Relaxed structures from a DFT study of V on B's site at the perfect screw dislocation in BN (F-43m)

They can include metastable forms and reference structures, such as a clean host or a free molecule. Learned potentials proposed many of the starting structures, and made any amorphous part.

The defect in the dipole's cell (B287N288V, charge +1, net moment 1 μB), relaxed in r2SCAN:
576
Lattice="13.5706 -12.5353 1.2763 13.1723 12.5353 -1.2763 0 0 10.2107" pbc="T T T"
N 7.884 5.994 -0.607
B 9.373 6.499 -0.483
N 9.372 8.053 -0.465
N 10.877 3.886 -0.352
B 18.254 6.564 -0.417
B 10.85 8.575 -0.351
N 15.31 3.931 -0.262
B 12.35 4.419 -0.308
B 16.773 4.474 -0.31
N 12.344 5.983 -0.336
N 16.778 6.032 -0.346
B 13.816 6.52 -0.309
N 13.811 8.084 -0.288
B 15.281 8.622 -0.279
N 10.845 10.138 -0.273
B 15.315 2.366 -0.176
N 15.265 10.189 -0.204
B 12.305 10.677 -0.186
N 13.868 1.822 -0.146
N 12.473 -0.291 0.036
N 16.852 -0.242 0.043
B 9.506 0.195 0.013
B 25.095 0.226 -0.014
B 2.745 0.284 0.016
B 13.91 0.253 -0.008
B 18.265 0.312 -0.021
B 16.914 -1.816 0.204
N 8.152 -0.385 0.248
B 7.049 0.388 0.242
N 2.712 1.851 0.16
B 4.164 2.398 0.246
N 11.048 -2.399 0.256
N 4.163 3.952 0.337
N 9.574 -4.478 0.459
B 19.945 -3.906 0.513
N 19.938 -2.339 0.464
B 8.083 -1.856 0.484
N 7.131 1.865 0.504
B 21.985 2.365 0.522
N 22 3.915 0.531
B 5.641 4.475 0.456
B 7.131 6.532 0.602
B 6.569 -3.891 0.775
N 6.57 -2.332 0.818
B 21.447 -1.858 0.778
N 20.476 1.879 0.817
B 8.649 2.331 0.792
N 8.64 3.893 0.763
B 18.992 4.49 0.848
N 10.12 5.971 0.84
N 19.002 6.038 0.815
N 5.083 -4.415 0.872
B 10.127 4.41 0.864
B 11.599 6.498 0.916
N 11.596 8.059 0.938
N 21.514 -0.376 1.002
N 13.099 3.905 1.003
N 17.519 3.957 0.958
B 14.564 4.445 1.002
N 14.561 6.009 0.97
B 16.032 6.547 0.95
N 16.029 8.11 0.968
B 13.066 8.596 0.996
B 3.552 -1.807 1.08
B 20.405 0.393 1.056
N 11.659 1.797 1.084
N 16.064 1.85 1.129
B 13.113 2.339 1.087
B 17.503 2.399 1.056
N 13.054 10.162 1.07
B 14.512 10.704 1.111
N 25.848 -0.288 1.224
N 3.499 -0.234 1.247
B 22.869 0.2 1.239
N 10.29 -0.32 1.347
N 14.665 -0.265 1.311
N 19.061 -0.207 1.321
B 11.715 0.224 1.271
B 0.552 0.255 1.277
B 4.925 0.323 1.328
B 16.1 0.281 1.27
B 14.705 -1.832 1.439
N 11.87 -10.732 1.457
B 13.334 -10.191 1.462
N 13.308 -8.626 1.548
N 13.251 -2.374 1.474
B 10.298 -1.877 1.529
N 4.91 1.879 1.52
B 14.779 -8.087 1.556
N 14.768 -6.526 1.585
B 11.805 -6.028 1.632
B 16.242 -5.991 1.611
N 11.797 -4.473 1.606
N 16.233 -4.429 1.59
B 13.267 -3.936 1.552
B 17.708 -3.901 1.633
N 17.687 -2.329 1.556
B 19.154 -1.8 1.591
N 22.791 1.791 1.598
B 10.327 -8.109 1.694
N 10.32 -6.557 1.71
N 8.836 -2.416 1.706
B 6.369 2.41 1.705
N 19.214 -6.509 1.756
B 8.826 -3.943 1.78
N 6.39 3.945 1.781
N 20.701 -4.446 1.869
B 21.243 4.458 1.898
N 7.884 5.993 1.946
B 7.318 -5.979 1.969
N 7.324 -4.432 1.969
B 22.198 -3.953 2.044
B 7.885 4.437 1.951
N 22.205 -2.417 2.107
N 19.75 3.956 2.075
B 9.374 6.498 2.069
B 18.256 6.562 2.135
N 9.375 8.048 2.087
B 4.332 -3.893 2.206
N 9.427 1.778 2.229
B 19.723 2.419 2.158
N 10.876 3.886 2.2
B 12.349 4.42 2.245
B 16.777 4.474 2.242
N 12.343 5.984 2.217
N 16.778 6.032 2.208
B 13.816 6.521 2.244
B 10.852 8.571 2.199
N 4.316 -2.324 2.281
B 23.669 -1.885 2.278
B 5.786 -1.791 2.251
N 18.27 1.881 2.332
B 10.893 2.316 2.283
N 15.312 3.932 2.292
N 13.81 8.085 2.265
B 15.28 8.623 2.274
N 10.852 10.127 2.275
N 15.264 10.189 2.349
N 13.87 1.823 2.408
B 15.32 2.367 2.377
B 12.31 10.672 2.363
N 1.305 -0.262 2.515
N 23.665 -0.319 2.451
N 5.697 -0.205 2.53
B 25.098 0.222 2.535
B 13.911 0.254 2.545
B 18.287 0.323 2.519
N 12.473 -0.291 2.59
N 16.866 -0.236 2.592
B 9.506 0.195 2.566
B 2.748 0.284 2.567
N 14.082 -10.71 2.694
B 15.539 -10.167 2.734
B 12.501 -1.856 2.727
N 2.716 1.852 2.711
B 11.099 -10.209 2.811
N 15.522 -8.603 2.82
N 14.014 -4.451 2.838
B 15.484 -3.914 2.834
N 11.047 -2.4 2.809
N 15.464 -2.348 2.758
B 16.921 -1.81 2.755
N 8.152 -0.385 2.802
B 7.049 0.389 2.795
B 4.166 2.398 2.798
N 11.079 -8.643 2.899
B 12.56 -8.109 2.857
B 16.991 -8.065 2.878
N 12.548 -6.549 2.885
N 16.987 -6.507 2.909
B 14.024 -6.012 2.862
B 11.052 -3.953 2.894
N 4.164 3.953 2.889
B 9.572 -6.026 3.037
B 18.466 -5.983 2.985
N 9.573 -4.482 3.011
N 18.461 -4.421 2.966
N 19.943 -2.337 3.016
B 8.083 -1.856 3.038
B 22.025 2.338 3.003
B 5.641 4.475 3.009
B 19.946 -3.905 3.063
N 7.131 1.865 3.057
N 22.011 3.899 3.069
N 8.076 -6.53 3.171
B 7.131 6.531 3.154
B 6.571 -3.892 3.327
B 21.453 -1.865 3.329
B 8.649 2.331 3.345
N 8.64 3.893 3.316
N 5.083 -4.415 3.426
N 6.569 -2.332 3.372
N 20.502 1.868 3.356
B 10.127 4.41 3.417
B 19.003 4.481 3.394
N 10.12 5.97 3.394
N 19.008 6.031 3.366
N 17.528 3.955 3.509
N 14.56 6.009 3.523
B 11.599 6.498 3.47
B 16.032 6.547 3.502
N 11.596 8.058 3.492
N 16.028 8.11 3.521
B 13.065 8.595 3.549
B 3.551 -1.806 3.634
N 21.528 -0.387 3.554
B 20.422 0.385 3.597
N 11.658 1.797 3.636
B 13.113 2.339 3.638
B 17.528 2.4 3.6
N 13.098 3.906 3.556
B 14.564 4.446 3.553
N 13.053 10.161 3.624
N 16.078 1.851 3.679
B 14.512 10.703 3.665
N 25.859 -0.293 3.771
N 3.499 -0.234 3.8
B 11.715 0.224 3.823
B 22.891 0.175 3.764
B 0.559 0.253 3.826
B 16.11 0.284 3.819
N 10.289 -0.32 3.899
N 14.67 -0.263 3.863
N 19.074 -0.208 3.871
B 4.925 0.324 3.881
N 11.872 -10.735 4
B 13.335 -10.193 4.007
N 13.253 -2.374 4.026
B 14.708 -1.831 3.991
N 13.309 -8.627 4.098
B 14.779 -8.088 4.107
N 14.768 -6.526 4.137
N 16.234 -4.428 4.142
B 13.268 -3.936 4.104
N 17.691 -2.328 4.108
B 10.298 -1.878 4.082
B 19.16 -1.8 4.141
N 22.821 1.776 4.086
N 4.909 1.879 4.073
B 10.332 -8.115 4.237
B 11.804 -6.03 4.184
B 16.242 -5.99 4.163
N 11.798 -4.474 4.158
B 17.709 -3.899 4.185
N 10.322 -6.561 4.261
N 19.214 -6.509 4.309
B 8.827 -3.947 4.331
N 8.836 -2.419 4.258
B 6.368 2.41 4.258
N 6.39 3.945 4.333
N 20.702 -4.448 4.422
B 21.257 4.441 4.439
B 7.325 -5.993 4.514
N 7.327 -4.441 4.518
B 7.885 4.437 4.504
N 7.884 5.992 4.499
B 22.199 -3.96 4.596
N 19.763 3.945 4.63
B 9.374 6.496 4.623
N 9.374 8.046 4.643
N 22.21 -2.428 4.658
B 19.747 2.415 4.713
B 18.257 6.559 4.684
B 4.332 -3.894 4.758
N 4.315 -2.325 4.834
B 23.68 -1.904 4.82
B 5.786 -1.792 4.803
N 9.427 1.777 4.782
B 10.892 2.316 4.835
N 10.876 3.886 4.753
N 15.312 3.932 4.842
B 12.349 4.42 4.797
B 16.778 4.473 4.79
N 12.343 5.983 4.77
N 16.779 6.031 4.758
B 13.816 6.521 4.797
N 13.81 8.084 4.818
B 10.852 8.57 4.756
B 15.28 8.622 4.827
N 10.85 10.126 4.835
N 18.288 1.878 4.886
B 15.319 2.367 4.924
N 15.263 10.189 4.902
B 12.307 10.671 4.921
N 23.69 -0.354 4.978
N 13.869 1.823 4.956
N 1.303 -0.262 5.07
N 12.474 -0.291 5.141
N 5.697 -0.205 5.083
N 16.873 -0.235 5.144
B 9.505 0.194 5.118
B 25.119 0.209 5.076
B 2.746 0.284 5.121
B 13.912 0.254 5.095
B 18.297 0.322 5.068
N 14.094 -10.711 5.239
B 11.131 -10.217 5.334
B 15.544 -10.167 5.283
N 15.466 -2.347 5.31
B 12.502 -1.857 5.278
B 16.924 -1.81 5.307
B 7.049 0.388 5.348
N 2.714 1.852 5.265
N 11.089 -8.648 5.446
N 15.524 -8.603 5.372
B 12.566 -8.109 5.407
B 16.992 -8.065 5.43
N 12.55 -6.549 5.437
B 14.025 -6.012 5.414
N 14.015 -4.45 5.391
B 11.052 -3.954 5.446
B 15.485 -3.913 5.386
N 11.047 -2.401 5.361
N 8.152 -0.386 5.354
B 22.119 2.299 5.448
B 4.165 2.398 5.352
N 4.164 3.952 5.442
N 16.987 -6.507 5.461
B 18.466 -5.983 5.538
N 18.461 -4.422 5.519
B 9.576 -6.031 5.586
N 9.574 -4.485 5.563
B 19.947 -3.907 5.616
N 19.946 -2.34 5.569
B 8.083 -1.857 5.589
N 7.131 1.864 5.61
N 22.038 3.87 5.615
B 5.641 4.474 5.561
N 8.083 -6.542 5.72
B 7.131 6.53 5.707
B 6.571 -3.894 5.876
N 6.57 -2.334 5.923
B 21.458 -1.877 5.875
N 20.534 1.845 5.947
B 8.649 2.331 5.898
N 8.64 3.893 5.869
B 18.998 4.48 5.944
N 10.12 5.97 5.948
N 19.008 6.028 5.915
N 5.084 -4.417 5.977
B 10.127 4.41 5.97
B 11.599 6.497 6.023
N 11.596 8.057 6.047
N 21.546 -0.401 6.087
B 17.507 2.398 6.143
N 13.098 3.905 6.108
N 17.524 3.953 6.057
B 14.564 4.445 6.104
N 14.561 6.008 6.075
B 16.033 6.546 6.053
N 16.029 8.109 6.073
B 13.065 8.595 6.103
B 3.551 -1.807 6.186
B 20.435 0.362 6.158
N 11.658 1.797 6.188
N 16.066 1.85 6.222
B 13.113 2.339 6.189
N 13.053 10.161 6.179
B 14.511 10.703 6.218
N 25.853 -0.294 6.33
B 22.94 0.123 6.254
N 14.668 -0.264 6.413
N 3.498 -0.234 6.354
N 19.08 -0.214 6.435
B 11.715 0.224 6.375
B 0.555 0.253 6.384
B 4.924 0.323 6.434
B 16.104 0.282 6.367
N 22.979 1.657 6.433
N 11.916 -10.74 6.526
B 13.356 -10.195 6.548
B 14.707 -1.832 6.542
N 10.289 -0.32 6.451
N 13.314 -8.627 6.649
N 13.252 -2.374 6.578
B 10.298 -1.878 6.633
N 4.909 1.879 6.626
B 14.781 -8.087 6.659
N 14.77 -6.526 6.69
B 11.807 -6.031 6.735
B 16.243 -5.991 6.715
N 11.798 -4.475 6.71
N 16.234 -4.428 6.695
B 13.268 -3.936 6.656
B 17.709 -3.901 6.737
N 17.691 -2.33 6.661
B 19.16 -1.806 6.697
B 10.346 -8.12 6.784
N 10.325 -6.564 6.813
N 8.836 -2.419 6.81
B 6.368 2.41 6.811
N 19.214 -6.51 6.862
B 8.828 -3.947 6.881
N 6.39 3.945 6.886
N 20.701 -4.448 6.976
B 21.235 4.481 7.002
B 7.322 -5.988 7.058
N 7.327 -4.44 7.066
B 7.885 4.437 7.057
N 7.884 5.993 7.052
B 22.198 -3.96 7.152
N 22.205 -2.425 7.215
N 19.746 3.946 7.189
B 9.374 6.497 7.177
B 18.256 6.56 7.237
N 9.373 8.049 7.196
B 4.333 -3.895 7.309
N 9.427 1.777 7.334
B 19.653 2.412 7.299
N 10.876 3.886 7.306
B 12.35 4.419 7.35
B 16.775 4.472 7.344
N 12.344 5.983 7.323
N 16.779 6.03 7.31
B 13.816 6.52 7.349
B 10.851 8.571 7.31
N 4.316 -2.325 7.386
B 23.673 -1.901 7.387
B 5.786 -1.792 7.355
N 18.23 1.874 7.423
B 10.893 2.316 7.388
N 15.311 3.931 7.394
N 13.811 8.084 7.371
B 15.281 8.622 7.379
N 10.847 10.13 7.39
N 13.868 1.822 7.509
B 15.316 2.367 7.476
N 15.264 10.189 7.455
B 12.306 10.673 7.475
N 1.302 -0.262 7.625
N 23.667 -0.337 7.556
N 5.697 -0.206 7.635
B 25.102 0.213 7.646
B 13.911 0.254 7.648
B 18.273 0.31 7.618
N 12.473 -0.291 7.693
N 16.859 -0.242 7.694
B 9.506 0.194 7.67
B 2.745 0.284 7.674
N 14.086 -10.712 7.799
B 15.54 -10.168 7.841
B 12.502 -1.856 7.831
N 2.712 1.851 7.819
B 11.187 -10.238 7.85
N 15.523 -8.604 7.926
N 14.014 -4.451 7.943
B 15.483 -3.916 7.938
N 11.048 -2.4 7.913
N 15.462 -2.35 7.862
B 16.917 -1.817 7.859
N 8.152 -0.386 7.906
B 7.049 0.388 7.9
V 21.97 2.253 7.868
B 4.164 2.398 7.905
N 11.087 -8.655 7.999
B 12.569 -8.11 7.961
B 16.991 -8.065 7.983
N 12.551 -6.55 7.99
N 16.987 -6.508 8.014
B 14.026 -6.012 7.966
B 11.054 -3.952 7.998
N 4.163 3.952 7.995
B 9.581 -6.022 8.134
B 18.466 -5.984 8.091
N 9.575 -4.482 8.114
N 18.46 -4.423 8.072
N 19.939 -2.339 8.123
B 8.083 -1.857 8.141
B 5.641 4.475 8.114
B 19.945 -3.908 8.169
N 7.131 1.864 8.162
N 22.013 4.053 8.227
N 8.077 -6.524 8.263
B 7.131 6.532 8.26
B 6.571 -3.894 8.428
B 21.442 -1.864 8.422
N 8.64 3.893 8.421
N 5.084 -4.417 8.528
N 6.57 -2.334 8.475
B 8.649 2.331 8.45
B 10.127 4.41 8.523
B 18.988 4.489 8.511
N 10.12 5.971 8.5
N 19.004 6.035 8.47
N 21.5 -0.358 8.64
N 20.284 1.821 8.564
N 17.519 3.954 8.614
N 14.561 6.008 8.628
B 11.599 6.498 8.576
B 16.033 6.546 8.607
N 11.596 8.059 8.599
N 16.029 8.109 8.625
B 3.551 -1.807 8.738
N 11.658 1.797 8.741
B 13.113 2.339 8.743
B 17.497 2.397 8.711
N 13.099 3.905 8.661
B 14.564 4.445 8.658
B 13.066 8.595 8.655
N 13.053 10.161 8.731
B 20.345 0.354 8.763
N 16.062 1.849 8.781
B 14.511 10.704 8.771
N 25.849 -0.292 8.886
N 3.498 -0.235 8.906
B 22.882 0.141 8.868
B 11.715 0.224 8.928
B 0.552 0.253 8.938
B 16.1 0.28 8.925
N 10.29 -0.32 9.004
N 14.665 -0.265 8.966
N 19.03 -0.247 9
B 4.924 0.323 8.986
N 11.872 -10.742 9.106
B 13.337 -10.195 9.118
N 13.253 -2.373 9.131
B 14.705 -1.833 9.096
N 13.309 -8.629 9.206
B 14.78 -8.089 9.213
N 14.768 -6.528 9.243
N 16.231 -4.432 9.248
B 13.269 -3.933 9.209
N 17.68 -2.341 9.215
B 10.298 -1.878 9.186
N 4.909 1.879 9.179
B 11.814 -6.019 9.289
B 16.241 -5.993 9.269
N 11.802 -4.468 9.263
B 17.704 -3.906 9.291
B 19.142 -1.818 9.255
N 22.811 1.812 9.34
B 10.356 -8.076 9.355
N 10.337 -6.538 9.365
N 19.214 -6.509 9.415
B 8.828 -3.945 9.435
N 8.836 -2.418 9.362
B 6.369 2.41 9.364
N 6.39 3.945 9.439
N 20.7 -4.445 9.528
B 7.316 -5.982 9.626
N 7.326 -4.437 9.621
B 7.885 4.438 9.609
B 21.229 4.487 9.583
B 22.195 -3.951 9.702
N 19.737 3.961 9.741
N 22.199 -2.408 9.763
B 19.666 2.418 9.849
B 4.333 -3.894 9.862
N 4.316 -2.325 9.938
B 23.667 -1.888 9.938
B 5.786 -1.792 9.908
N 9.428 1.777 9.887
B 10.893 2.316 9.941
N 18.233 1.876 10.006
N 23.657 -0.311 10.11
N 1.302 -0.262 10.176
N 5.698 -0.205 10.188
N 14.08 -10.711 10.355
B 15.537 -10.167 10.394
N 15.46 -2.351 10.417
B 12.502 -1.856 10.384
B 11.128 -10.193 10.474
N 15.521 -8.604 10.479
B 12.569 -8.104 10.517
B 16.991 -8.065 10.536
N 12.552 -6.546 10.543
B 14.026 -6.011 10.52
N 14.014 -4.451 10.497
B 15.482 -3.916 10.492
N 11.088 -8.635 10.561
N 16.986 -6.508 10.567
B 18.466 -5.983 10.644
N 18.459 -4.423 10.625
B 11.054 -3.95 10.552
B 9.573 -6.015 10.699
N 8.068 -6.51 10.841
